Calculated properties

We ran r2SCAN+rVV10 on magnesium sulfide (100) deposited on NaInSe2(10-14) and found that its work of interfacial separation is 0.350 J m-2, its shortest nearest-neighbor distance across the interface is 2.93 Å and its dipole-induced potential shift at the interface is 0.0465 eV.
We ran r2SCAN+rVV10 on triclinic HZO(110) [baddeleyite (110)] deposited on scandium disilicate (110) and found that its work of interfacial separation is 1.66 J m-2, its shortest nearest-neighbor distance across the interface is 2.05 Å and its dipole-induced potential shift at the interface is -1.10 eV.
When LaNi2(110) deposited on Mg3Nb6O11(11-20) is calculated with r2SCAN+rVV10 (remark: this method failed a lab check: work of separation), the work of interfacial separation is 2.81 J m-2.
We ran r2SCAN+rVV10 on silver(100) deposited on niobium diantimonide (20-1) and found that its work of interfacial separation is 1.59 J m-2, its shortest nearest-neighbor distance across the interface is 2.66 Å and its contact potential difference Φ(Ag) − Φ(NbSb2) is -0.543 eV.